First-principles data

When the (001) Ni3Rh2 surface [Immm, no. 71] (19.2 Å film) is calculated with r2SCAN+rVV10, the specific surface energy is 2.6 J/m^2.
We ran MS1 on the (11-20) Au6GeSr surface [R-3m, no. 166] (10.3 Å film) (remark: doubtful: it includes the strain energy of another functional's geometry) and found that its specific surface energy is 0.8 J/m^2.
We ran vdW-DF3-opt2 on the (110) Au3CuPd2Sn6 surface [C2/m, no. 12] (12.3 Å film) (remark: doubtful: it includes the strain energy of another functional's geometry) and found that its specific surface energy is 1.0 J/m^2.
When the (10-10) Fe5Si surface [P-3m1, no. 164] (10.2 Å film) is calculated with MACE-MPA-0 (machine-learned potential), the specific surface energy is 2.6 J/m^2.
We ran PET-OMAD-S (machine-learned potential) on the (0001) surface of Ir2Rh [P-3m1] (6.6 Å film) and found that its specific surface energy is 2.5 J/m^2.
We ran PET-OMAD-S (machine-learned potential) on the (110) ordered PbSe0.5Te0.5 surface [P2/m, no. 10] (3.8 Å film) and found that its specific surface energy is 0.5 J/m^2.
We ran DFT-LDA on the (110) surface of Mg5ZnO6 [P-4m2] (4.0 Å film) (remark: doubtful: it includes the strain energy of another functional's geometry) and found that its specific surface energy is 1.3 J/m^2.
When the (110) C3Nb2V2 surface [C2/m, no. 12] (8.7 Å film) is calculated with DFT (PBEsol), the specific surface energy is 3.4 J/m^2.
When the (11-20) AgAu2Ga2Sc surface [P-3m1, no. 164] (8.9 Å film) is calculated with DFT (PBEsol), the specific surface energy is 1.2 J/m^2.
When the (110) Al4CaPt surface [Cmcm, no. 63] (8.1 Å film) is calculated with r2SCAN meta-GGA, the specific surface energy is 1.3 J/m^2.
We ran DFT (PBEsol) on the (100) surface of Ag5Al3 [C2/m] (4.6 Å film) and found that its specific surface energy is 1.0 J/m^2.
We ran r2SCAN meta-GGA on the (100) Ag2BInS4 surface [I-4, no. 82] (5.5 Å film) and found that its specific surface energy is 0.5 J/m^2.